DFT results

Within PET-OMat-S (machine-learned potential), rock-salt SrSe (Fm-3m) (-3% biaxial strain in the (001) plane) is found to have an E_strain of 19.83 meV atom⁻¹ and an average in-plane stress (tensile positive) of -3.722 GPa.
KTaO3 (Pm-3m) (-3% uniaxial strain along [001]) was studied in rVV10, where its E_strain equals 16.31 meV atom⁻¹ and its tension-positive uniaxial stress equals -13.79 GPa.
D022 tantalum trialuminide (-3.6% biaxial strain parallel to (110)) was studied in PET-OMAD-S (machine-learned potential), where its E_strain equals 41.72 meV atom⁻¹ and its average in-plane stress (tensile positive) equals -12.88 GPa.
Within Tersoff (force field), cubic gallium arsenide (-2% biaxial strain parallel to (001)) is found to have an E_strain of 7.963 meV atom⁻¹ and an average in-plane stress (tensile positive) of -2.906 GPa.
anatase TiO2 (I41/amd) (+4.5% biaxial strain in the (110) plane) was studied in DFT (PBEsol), where its E_strain equals 28.90 meV atom⁻¹ and its average in-plane stress (tensile positive) equals 9.167 GPa.
ordered Sc0.5Al0.5N (P-4m2) (under biaxial strain of -2.4% in the (001) plane, other dimensions fixed) was studied in DFT (PBE), where its E_strain equals 17.08 meV atom⁻¹ and its average in-plane stress (tensile positive) equals -9.131 GPa.
rock salt scandium monosulfide (+1% biaxial strain parallel to (111)) was studied in PET-MAD-S 1.6 (machine-learned potential), where its E_strain equals 1.841 meV atom⁻¹ and its average in-plane stress (tensile positive) equals 1.607 GPa.
Within DFT (PBE), hexagonal diamond silicon (P63/mmc) (under biaxial strain of +3% in the (10-10) plane, other dimensions fixed) is found to have an E_strain of 24.22 meV atom⁻¹ and an average in-plane stress (tensile positive) of 5.919 GPa.
delafossite copper gallium oxide (R-3m) (+1% biaxial strain parallel to (0001)) was studied in DFT (LDA), where its E_strain equals 0.984 meV atom⁻¹.
α-lithium oxide (-2% biaxial strain parallel to (001)) was studied in rigid-ion Morse (force field), where its E_strain equals 3.589 meV atom⁻¹ and its average in-plane stress (tensile positive) equals -3.535 GPa.
Within DFT (PBEsol), Mg3Sb2 (P-3m1) (+3% biaxial strain in the (0001) plane) is found to have an E_strain of 13.18 meV atom⁻¹ and an average in-plane stress (tensile positive) of 2.564 GPa.
Within MACE-MPA-0 (machine-learned potential), Ti2Ga (P63/mmc) (-1.5% biaxial strain parallel to (0001)) is found to have an E_strain of 7.770 meV atom⁻¹ and an average in-plane stress (tensile positive) of -5.267 GPa.
SiGe (P-3m1) (+3% biaxial strain in the (0001) plane) was studied in PBE+D2, where its E_strain equals 22.61 meV atom⁻¹ and its average in-plane stress (tensile positive) equals 5.453 GPa.
gallium (Cmce) (strained +1.8% in shear between [010] and [001]) was studied in SevenNet-l3i5 (machine-learned potential), where its E_strain equals 0.226 meV atom⁻¹ and its shear stress equals 0.195 GPa.
ordered In0.5Al0.5N (P3m1) (+0.8% biaxial strain parallel to (0001)) was studied in DFT (r2SCAN), where its E_strain equals 1.638 meV atom⁻¹ and its average in-plane stress (tensile positive) equals 2.584 GPa.
Within DFT (r2SCAN), magnesium germanium nitride (P3m1) (-3% biaxial strain parallel to (0001)) is found to have an E_strain of 25.71 meV atom⁻¹ and an average in-plane stress (tensile positive) of -11.86 GPa.